cubic perovskite PbSnO₃ by r²SCAN -> mean electron effective mass 0.27 electron masses
CdBi₂O₆ (cadmium bismuth oxide) [P3̄1m, no. 162], at p = 7.5 GPa by r²SCAN -> computed band gap 0.4 eV